| compound | space group | system | functional | remark | result |
|---|---|---|---|---|---|
| HF on F-precovered (14.4 F/nm²) Ru/Si-terminated CsCl-type RuSi(110) | - | 0.97 nm² cell | r2SCAN+rVV10//rev-vdW-DF2 | the same calculation in rev-vdW-DF2 missed its lab check on clean surfaces; the surface itself rearranges; the layer rearranges into a lower form than its reference; an adsorbed state may be short-lived; the layer has a lower arrangement that the search missed; the search may have missed a lower arrangement of the layer; may include a further rebuilding of the surface; the layer is metastable | adsorption energy E_ads (negative = bound) -0.51 eV |
| ZnGaInO4 | P2/m, no. 10 | Zn-on-Ga antisite defect next to a Ga vacancy (Zn_Ga–V_Ga), with its cations ordered, net spin 0 μB at charge -2 and 1 μB at charge -3, in a metastable form at charge -2 | HISS | one charge is never the lowest (negative U); may be a broken-symmetry spin state; the pair isn't bound at some charges | generalized coordinate change ΔQ, charge states -2/-3 4.37 amu^½ Å; maximum atomic displacement between charge states -2 and -3 0.30 angstrom |
| the reaction Mo(PF3)6* → Mo(PF3)5* + PF3* on Mo(110) precovered with 6.8 O per nm² | - | 1.75 nm² cell | RPBE//rev-vdW-DF2 | this method puts whole depositions too far uphill; a bond is so stretched that an adsorbate may be little more than its pieces | ΔE_rxn (species adsorbed separately) 1.41 eV |
| clean Si(111)-2×2 adatom surface | - | reaction InCl3(g) → InCl2* + Cl* (dissociative adsorption; InCl2 goes to the Si rest atom and Cl to the Si adatom) at an adatom and the nearest rest atom (bare Si and bare Si), 1.54 nm² cell | r2SCAN+rVV10 | not checked against measurements | reaction energy ΔE, separated reactants → product -2.73 eV |
| polar o-phase (Pca21) ZrO2 (100) film with 6 layers of metal ions and vacuum on both sides | - | polar axis c, 1×2 cell, bare, doped with 1 Y for Zr and 1 interstitial H per 51 Å² cell, dopants in the outermost cation layer | r2SCAN+rVV10 | not checked against measurements; the doped film is only metastable | average change in bond vectors upon doping, cation layer 1 counted from the surface near the dopants 0.17 angstrom; average change in bond vectors upon doping, cation layer 2 counted from the surface near the dopants 0.07 angstrom; average change in bond vectors upon doping, cation layer 3 counted from the surface near the dopants 0.02 angstrom; average change in bond vectors upon doping, cation layer 4 counted from the surface near the dopants 0.01 angstrom; average change in bond vectors upon doping, cation layer 5 counted from the surface near the dopants 0.01 angstrom; average change in bond vectors upon doping, cation layer 6 counted from the surface near the dopants 0.00 angstrom |
| hydrogen interstitial (H_i) in amorphous In-Sn oxide with In:Sn = 9:1 | - | 153-atom sample no. 3 | DD-PBE0 | a learned potential made the glass; the activation energy is too high, to judge by measurements on In-Ga-Zn oxides | long-range migration enthalpy Em from the ground-state site, q = +1 1.25 eV |
| SiH3N(CH3)2(ads) → SiH2N(CH3)2(ads) + H(ads) on Si-terminated tetragonal MoSi2(112), C6H6-precovered at 1.8 nm⁻² | - | 1.65 nm² cell | rev-vdW-DF2 | this method missed its lab check on clean surfaces' barriers; the barrier may be too high, as the path starts above the reactants' lowest state; any barrier to entering the layer is left out | transition-state energy referenced to the vapour-phase reactant -0.10 eV |
| amorphous multicomponent oxide with In, Ga and Zn cations in a mole ratio of 5:1:3 | - | Zn atom (bonded to 4 O at 1.90 to 2.26 Å), defect-free, quenched sample 5 | HSE06 on r2SCAN geometries | such values missed their lab check; a learned potential made the glass | nuclear quadrupole coupling constant C_Q of ⁶⁷Zn 37.9 MHz |
| reaction Ir(acac)3(g) + 3/4 B2H6(g) → Ir(s) + 3/2 BH2OC(CH3)(CHC(CH3)(O))(g) + 3 C2H4(g) + 3/2 CO2(g) | - | acac: acetylacetonate | RPBE//rev-vdW-DF2 | this method missed its lab check, putting depositions too far uphill | electronic energy change of the reaction, ΔE -1.49 eV; Gibbs free energy change at 200 °C for gaseous reactants and products each at 1 bar -5.00 eV; Gibbs free energy change at 300 °C for gaseous reactants and products each at 1 bar -5.68 eV; Gibbs free energy change at 400 °C for gaseous reactants and products each at 1 bar -6.35 eV |
| α-cristobalite SiO2(101) slab with single (Q3) silanols at a coverage of 4.9 nm⁻² | - | C atom (in C9H24N3Zr; bonded to 3 H and N; 3.3 Å above the adsorbate-free surface's top heavy atom) of the adsorbed product of the step O-H* + Zr(NEtMe)4 → O-Zr(NEtMe)3* + HNEtMe, coverage 0.61 per nm² | PBEsol ΔSCF on r2SCAN+rVV10 geometries | not checked against measurements; the product may have lower forms | core-electron binding-energy shift, C 1s, relative to C bonded to 3 H and N in Zr(NEtMe)4 gas, averaged over 4 such sites 0.29 eV |
| the reaction NiCp(NO)* + H* → Ni(NO)* + CpH* on Al-terminated NiAl(100) | - | - | optB88-vdW//rev-vdW-DF2 | the same calculation in rev-vdW-DF2 missed its lab check; an adsorbate's ring lies on the surface, and has nearly left its metal; only an estimate, as no saddle converged | activation energy relative to the separately adsorbed reactants 2.12 eV |
| LaF3(0001) surface | - | ligand transfer F* + TiBr4 → Br* + TiFBr3, which hands Br to a top La atom (originally bonded to 9 F), 1.33 nm² cell | r2SCAN+rVV10 | - | ZPE correction to E_ads before reaction 0.02 eV |